Computed values

r²SCAN gives Pd5Ga4O16 (C2/m) a calculated bandgap energy of 1.66 eV.
r2SCAN+rVV10 gives TlCu3In6SiTe13 (R3) a shear modulus of 14 GPa and a modulus of elasticity in tension of 36 GPa.